Calculated properties

crystal  space group  case  theory  remark  result
diffusion of the pair of substitutional S and a vacancy on Si sites along the coincidence interface of tetragonal MoSi2(110) with TiN(001)  -  periodic interface cell with 6:12 surface cells, 1.7° between the lattices, TiN strain 2.7% × -3.8%  DFT (r2SCAN)  this method missed its lab check; an idealized interface  diffusion barrier along [1̄11] 1.75 eV; in-plane migration barrier perpendicular to [1̄11] 1.75 eV; migration barrier along the easiest direction, referenced to bulk 0.60 eV; migration barrier in the easiest direction minus the bulk's, plus the segregation energy -1.68 eV
metathesis reaction BH₂Br + SiH₄ → BH₃ + SiH₃Br in the gas phase  -  -  PBE0-D3(BJ)//ωB97X-D3(BJ)  not checked against measurements  ΔH of reaction at 298 K 8.1 kJ/mol
zinc-blende GaP  F4̄3m, #216  O dopant on a P site (OP), charge +1, C3v symmetry, further mode above the host's phonon bands: the highest of 2, largest on a P with 4 Ga as neighbours  DFT (r2SCAN)  -  harmonic frequency 406 1/cm
single Mg atom adsorbed on Rh(100)  -  -  r²SCAN+rVV10  the program warned about an electronic state  nearest Rh neighbor distance in the transition-state geometry of the most favorable hop 2.50 Å; adatom height at the transition state of the easiest hop, relative to the clean surface's outermost atom 2.06 Å; q_Bader at the saddle point of the easiest hop 1.23 e; abs(ms) of the adatom from Hirshfeld partitioning, saddle point of the lowest-barrier hop 0.00 μB